Simulation summary

1. Pt2YMg (Fm-3m): r2SCAN+D3(BJ)+SOC density of states N(E) averaged over approximately E_F ± 0.4 eV 0.442 states/eV per atom
2. Co5FeZr6 (010) (Cmmm), 20.0 Å thick: HSE (remark: doubtful: it includes the strain energy of another functional's geometry) γ_surf 2.12 J m-2
3. PdPt8, (110) film, ~12 Å thick ({100} of the parent cubic lattice): MS1 density of states N(E) averaged over approximately E_F ± 0.2 eV 1.736 states/eV per atom
4. PdTeI2 (P21/m): TM (remark: doubtful: this method may have relaxed the cell to another structure than the given one) density of states N(E) averaged over approximately E_F ± 0.2 eV 0.088 states/eV per atom
5. CsCl-type RuSi (Pm-3m), Cd replacing Si (CdSi), substitution level 1/16: r2SCAN+rVV10 density of states N(E) averaged over approximately E_F ± 0.4 eV 0.157 states/eV per atom
6. RhLaGe2 (001) (Cmcm), 4.3 Å thick: r²SCAN WF 3.97 eV
7. Zn3Ni2Pd2 (10-11) (R-3m), 10.5 Å thick: HSEsol WF 4.12 eV
8. SnTa2 (101) (I4/mmm), 9.8 Å thick: GGA-PBEsol WF 3.48 eV
9. InTi2N MAX phase, Fe replacing Ti (FeTi), substitution level 1/16: BEEF-vdW density of states N(E) averaged over approximately E_F ± 0.4 eV 0.558 states/eV per atom, spin polarisation in the vicinity of the Fermi level -6.45 %, M_tot per cell 2.649 μ_B, max. atomic spin moment m_s 2.450 μ_B
10. SiSn (Fmmm): r2SCAN+SOC (remark: doubtful: it includes the strain energy of another functional's geometry) formation enthalpy 0.25 eV/atom
11. Au6SrGe (11-20) (R-3m), 6.9 Å thick: GGA-PBEsol density of states N(E) averaged over approximately E_F ± 0.2 eV 0.175 states/eV per atom
12. VNbC (C2/m): r2SCAN+D3(BJ)-ATM (remark: doubtful: it includes the strain energy of another functional's geometry) formation enthalpy -0.51 eV/atom
13. fergusonite NbGdO4, Te replacing Nb (TeNb), substitution level 1/4: r²SCAN M_tot per cell 29 μ_B, max. atomic spin moment m_s 6.940 μ_B
14. Ni4Co3Fe (R3m): GGA-PBEsol S-wave velocity of the polycrystalline material 3.222 km s⁻¹, θ_D from elastic constants 490.6 K
15. AuSrP (100) (Immm), 8.6 Å thick: HSE CBM depth below vacuum 3.06 eV
16. WC-type RuB: SCAN+rVV10 density of states N(E) averaged over approximately E_F ± 0.4 eV 0.263 states/eV per atom
17. ZnCd4Mg2Se7 (R3m), neutral Mg monovacancy (VMg) (site 2 of 2), supercell of 42 atoms: r2SCAN+D4 (remark: doubtful: the moment doesn't fit the electron count, so bands are partly filled on this k-mesh) M_tot per cell 1.75 μ_B, max. atomic spin moment m_s 0.287 μ_B
18. BaRh2Zn (R-3m), Ag substituting for Rh, 25% Ag: HISS density of states N(E) averaged over approximately E_F ± 0.4 eV 0.336 states/eV per atom
19. VNbO4 (C2/m): r2SCAN+D3(BJ)-ATM max. atomic spin moment m_s 1.575 μ_B
20. SnBaSO2 (P4/mmm): GGA-PBEsol (remark: doubtful: the cell and its end members may not have kept one structure) formation energy referenced to the Pm-3m phases of BaSnO3 and BaSnS3 180.9 meV/atom
21. GeSe, sheet: GGA-PBEsol (remark: doubtful) ionization potential 5.68 eV
22. HfPdNiAl (P-3m1), neutral Al interstitial, 32-atom cell: HSE density of states N(E) averaged over approximately E_F ± 0.4 eV 0.360 states/eV per atom
23. Hf2TiNbSi8 (Pm), Ta substituting for Hf (site 1 of 2), 1 in 4: r2SCAN+SOC density of states N(E) averaged over approximately E_F ± 0.4 eV 0.358 states/eV per atom
24. In3CuAg4 (11-20) (P3m1), 7.7 Å thick: LDA WF 4.21 eV
25. Cu4Ru5NiIr2 (Cm): GGA-PBEsol mean nearest-neighbour (NN) distance of nickel for a coordination number of 12 2.613 Å, mean nearest-neighbour (NN) distance of ruthenium for a coordination number of 12 2.624 Å
26. Mg9Si5 (P63/m), Pb replacing Si (PbSi) (site 3 of 3), substitution level 1/10: rSCAN density of states N(E) averaged over approximately E_F ± 0.4 eV 0.098 states/eV per atom
27. Ti2CrAg (P4/mmm), Fe substituting for Cr, 12.5% Fe: GGA-PBEsol density of states N(E) averaged over approximately E_F ± 0.4 eV 0.939 states/eV per atom
28. IrTi3 (Immm): PET-OMat-S (machine-learned potential) bulk modulus 151 GPa
29. Cu4O3 (I41/amd), Cr substituting for Cu (2-fold site), 1 in 16: HSE (remark: doubtful: differences from other cells or methods may come from unequal k-meshes, smearings or other settings) max. atomic spin moment m_s 3.432 μ_B
30. SrBa3SeTe3 (Amm2): PET-OMAD-S (machine-learned potential) volume per atom 38.8 A^3/atom
31. Cs4Te3Se3 (P1): PET-OMAD-S+D3(BJ) (machine-learned potential) volume per atom 35.0 A^3/atom
32. CsHSe (R3m): HLE17 calculated band gap 3.94 eV